r²SCAN+rVV10 gives the reaction Hf-O + H2O → Hf-OH + H-O of one molecule with one Hf-O bond in HfSiO4 with an amorphous structure (arithmetic mean across 3 typical bonds) (remark: this method missed its lab check on reaction energies; a learned potential made the glass; the search is unsure in glasses with a metal; many such bonds gave no path; at some sites the attacked bond doesn't fully break) an overall reaction energy from the free gas molecule and guest-free glass to the product (negative if downhill) of -0.20 eV. DD-RSH-CAM gives a C_{P} center in ordered InAs0.25P0.75 (No. 215) (chemically ordered alloy) a nearest-neighbor C-In distance (charge state -1) of 2.22 angstrom and an off-center displacement of C (charge state -1) of 0.01 angstrom. ωB97M-V//ωB97X-D3(BJ) predicts that gaseous TiF2(NH2)⁻ (singlet, anion of: amidodifluorotitanium) (remark: a ground state's spin is unsure; spin-contaminated) has an electronic energy difference (triplet minus singlet) of 0.01 eV. ωB97M-V/SMD//B3LYP-D4 gives the third transition state in the aqueous cleavage of the Si-N bond of Si(NH2)2F-NHSiH3 (a cluster model of silicon nitride) by water (1 further explicit water, in pure water, associative path; at this point: H transfer) a Wiberg bond index of the Si–N bond to the leaving group of 0.45, an IAO net charge q(Si) of the central atom of 1.82 e and a charge of the departing N atom in the intrinsic atomic orbital basis of -0.96 e. r²SCAN+rVV10 gives the reaction O-H* + O-ZrCl3* → (O)2ZrCl2* + HCl (later ligand exchange; following O-H* + ZrCl4 → O-ZrCl3* + HCl; the grafted Zr is bonded to one O and two OH of the surface) on OH-terminated α-Al2O3(0001) with a bridging-OH coverage of 15.3 per nm² (1.37 nm² surface cell) (remark: this method missed its lab check on barriers; other bonds change too) a forward reaction barrier, Ea,fwd of 1.62 eV, a reverse barrier from an intermediate of 0.65 eV and an overall barrier height, largest energy difference between any state and a later, higher one, counting desorption of 2.04 eV. HSE06 predicts that the Σ51 (551)[1-10] symmetric tilt grain boundary in rock-salt MgO (remark: not checked against measurements; a lower structure may exist) has a W_sep (work of separation) of 2.00 J m-2. ωB97M-V//r²SCAN+rVV10 gives the reaction SiH3Cl(g) → SiH3* + Cl* (dissociative adsorption; SiH3 goes to the C atom and Cl to the Si atom) at an atom of a step's edge and a top atom bonded to it (bare C and bare Si) on otherwise H-covered 4H-SiC(0001) with bilayer steps (2.62 nm² cell) (remark: not checked against measurements) a ΔE_ads before reaction (negative if bound) of -0.85 eV and a product energy referenced to the separated reactants of -2.99 eV. a collision-limit estimate on ωB97M(2)//PBE0-D3(BJ) predicts that the gas-phase reaction SiCl(NH2)3 → SiCl(NH2)2 + NH2 (remark: not checked against measurements) has a log10(k∞,max/s⁻¹) at 200 °C of -33.2, a log10(k∞,max/s⁻¹) at 300 °C of -24.1 and a log10(k∞,max/s⁻¹) at 400 °C of -17.7. transition-state theory on HSE06-D3(BJ)//r²SCAN+rVV10 gives MoCl5 adsorbed on a full inhibitor layer of bis(dimethylamino)dimethylsilane (bound by SiMe2(NMe2)2 + H* → SiC4H12N* + C2H7N; 0.7 per nm²) on methyl-terminated amorphous SiO2 with residual OH (2.8 Si-CH3 and 1.4 OH per nm²), a model of SiOCH (cell footprint 1.45 nm², gas pressure set to 10 Pa) (remark: not checked against measurements; its electronic state is in doubt; one patch of a glass that a learned potential made; the adsorbed precursor is ionized, so this holds only at about one per cell; the slab may have a lower form; with estimated vibrations) a log10 of the equilibrium site occupancy (fraction of sites) by the intact molecule at 400 °C, neglecting reactions of -6.6. RPBE//rev-vdW-DF2 predicts that the reaction Ru(chd)* → Ru* + chd* on Al-terminated RuAl(100) precovered with 9.3 Al per nm² (1.07 nm² cell, chd: 1,3-cyclohexadiene) (remark: only an estimate, as no saddle converged) has a barrier height from the adsorbed reactant to the transition state of 1.78 eV and a reverse barrier height, Eb,rev, from products at infinite separation on the surface of 0.88 eV. RPBE + transition-state theory with r²SCAN vibrations gives yttrium monosilicide (YSi) (No. 63) (Si-rich by 0.2 at.%) (remark: the same calculation in r2SCAN missed its lab check on diffusion in compounds; a lower path may exist) an Ea of the formula-unit net-transport diffusivity (not tracer) at 300 °C, ∥ a of 2.75 eV, a log10 Da of whole formula units (Da in cm²/s, net transport along a, not tracer) at 100 °C of -39.9, a log10 Da of whole formula units (Da in cm²/s, net transport along a, not tracer) at 300 °C of -27.1 and a log10 Da of whole formula units (Da in cm²/s, net transport along a, not tracer) at 400 °C of -23.5. PBEsol gives atomic site-swapping disorder in dinickel silicide (Ni2Si) (No. 62) (long-range order parameter S = 0.51, with 1 fully ordered and 0 fully disordered) (remark: the lattice partly rebuilt itself on relaxing; a cell changed shape, which a film might not allow) a DOS at EF of 0.59 states/(eV atom) and an energy per atom relative to the perfect crystal of 0.206 eV atom⁻¹. LAK on r²SCAN geometries gives an O atom (bonded to 2 Ga and 1 Zn; 2.95 Å from the defect) at interstitial H (charge -1; as a hydroxyl; nearest metals Ga at 2.5 Å, Ga at 2.5 Å, Zn at 2.9 Å, Ga at 3.0 Å and Ga at 3.2 Å) in a-GaZnO (Ga:Zn = 2:1) (remark: such values missed their lab check; a learned potential made the glass; metals trap two of the electrons, and in HSE06 such forms are almost never as stable as charge +1; includes a lasting rearrangement of the glass) a C_Q (e²qQ/h) of ¹⁷O of 4.18 MHz. RPBE gives interstitial B at the Σ3 (112)[1-10] symmetric tilt grain boundary in fluorite CoSi2 (solute concentration at the boundary of 1 atom/1.04 nm²) (remark: not checked against measurements) a most negative segregation energy from an interstitial site in bulk CoSi2 (negative if segregation is favoured) of -1.41 eV. harmonic transition-state theory on rev-vdW-DF2 gives the fragmentation of surface-bound SiCl3N(C(CH3)(NCH(CH3)2))(CH(CH3)2) into the adsorbates N,N'-diisopropylacetamidinate and SiCl3 on the nickel/silicon-terminated (111) face of NiSi (iPr-amd: N,N'-diisopropylacetamidinate) (remark: this method missed its lab check on barriers; a lower, chelated state may have been missed; only an estimate, as no saddle converged) a log10(kf/s⁻¹) at 200 °C of 1.3, a log10(kf/s⁻¹) at 300 °C of 3.4 and a log10(kf/s⁻¹) at 400 °C of 4.8. RPBE gives diffusion of the interstitial C along the Σ5 (210)[001] symmetric tilt grain boundary in L12 Al3Sc (remark: not checked against measurements) an energy barrier to migration along [001] of 1.00 eV, an energy barrier to migration along [1-20] of 1.16 eV, a lowest-direction migration energy relative to bulk of -0.75 eV and a migration barrier in the easiest direction minus the bulk's, plus the segregation energy of -1.10 eV.